Calculated properties

1. W3SeS5, sheet: GGA-PBE (remark: doubtful: it includes the strain energy of another functional's geometry) mixing enthalpy ΔH_mix with respect to WSe₂ and WS₂ in the same 2D structure -0.023 meV/atom
2. rhombohedral FeV₃Zr₂ (R3̄m, #166), substitutional Na impurity at the Zr site, site fraction 1/8: GGA-PBEsol DOS near EF (about ±0.4 eV) 1.114 states/eV per atom
3. W3MoTe7Se (Pm), sheet, 1 layer: PBE+D3(BJ) cleavage energy 0.58 J/m^2
4. YSc2In2N5 (Imm2), (010) surface, 9.2 Å film: r²SCAN+rVV10 surface energy 1.27 J/m^2
5. C40 niobium disilicide: GGA-PBE DOS near EF (about ±0.4 eV) 0.332 states/eV per atom
6. rhombohedral Sn₈KRbP₆O₂₄ (R3, #146): HSE theoretical E_gap 4.80 eV
7. monoclinic MoHfAs₄ (Cm, #8), (010) facet, 5.0-Å-thick slab: GGA-PBEsol mean NN distance 2.532 angstrom, distance between the top and bottom atomic planes of the slab 3.648 angstrom, minimum nearest-neighbour distance 2.453 angstrom
8. VTaC2 (P4/mmm), (110) surface, 4.4 Å film: GGA-PBEsol WF 3.69 eV
9. monoclinic InAgI₄ (P2/m, #10), isolated sheet, layer count 2: HSE theoretical E_gap 1.46 eV
10. orthorhombic MoTi₃N₂ (Imm2, #44), (100) facet, 8.3-Å-thick slab: SevenNet-l3i5 (machine-learned potential) surface energy 1.76 J/m^2
11. hexagonal yttrium nitride (P6₃/mmc, #194), substitutional O impurity at the N site, site fraction 1/24: GGA-PBEsol (remark: doubtful) net spin magnetic moment per cell 0.287 μ_B, largest local magnetic moment (spin contribution) 0.004 μ_B
12. ZrSnS4 (P2/m), sheet, 1 layer: PBE+D3(BJ) E_vac − E_VBM 6.54 eV
13. layered MoLiO₂ (R3̄m, #166), (112̄0) facet, 4.1-Å-thick slab: GGA-PBEsol DOS near EF (about ±0.2 eV) 0.494 states/eV per atom
14. 1T-HfSe2 (P-3m1), sheet, 4 layers: PBE+D3(BJ) E_vac − E_VBM 5.43 eV
15. orthorhombic TaScB₂ (Pmn2₁, #31), (100) facet, 9.4-Å-thick slab: GGA-PBEsol mean NN distance 2.070 angstrom, distance between the top and bottom atomic planes of the slab 8.267 angstrom, minimum nearest-neighbour distance 1.736 angstrom
16. orthorhombic TaV₂TiSi₄ (Pmm2, #25): GGA-PBEsol atomic volume 14.1 Å^3/atom